Within r2SCAN+rVV10, an isolated slab with 8 metal-atom layers built from bulk P21/c ZrO₂ in the (001) orientation (2 × (O → 2 F) per face per cell, cell area 27 Å²) (remark: the same calculation in HSE06 missed its lab check; the k-mesh can miss a band edge) is found to have an ionisation energy (from the bulk band edge, mean of both faces) of 9.34 eV.
a free-standing (111) slab of polar orthorhombic (Pca21) HfO₂ with 5 cation layers (polar axis c, with 1 × (O²⁻ added on the positive face and O²⁻ taken off on the negative face) per 45 Å² cell) was studied in r2SCAN+rVV10 (remark: the same calculation in HSE06 missed its lab check; the k-mesh can miss a band edge), where its ionisation energy (from the bulk band edge, polarization's positive face) equals 6.86 eV and its ionisation energy (from the bulk band edge, polarization's negative face) equals 6.01 eV.
a free-standing (101) film of 5 cation layers cut from tetragonal (P42/nmc) Hf0.5Zr0.5O2 (indexed on a 3.6 × 3.6 × 5.2 Å cell, Hf and Zr in alternate planes, at +1.5% biaxial strain, bare) was studied in one-shot HSE06 on r2SCAN+rVV10 orbitals and geometries (remark: this method missed its lab check; it may have no barrier to the lower form; only metastable; the k-mesh can miss a band edge), where its ionisation energy (from the bulk band edge, polarization's positive face) equals 8.21 eV and its ionisation energy (from the bulk band edge, polarization's negative face) equals 8.28 eV.